Calculated properties

* CsKScBiS4 (space group P2/m): r2SCAN+D3(BJ) lowest optical phonon at the zone centre (negative if imaginary) 50.24 cm⁻¹, mean electronic relative permittivity 6.079, long-wavelength refractive index (mean over directions) 2.466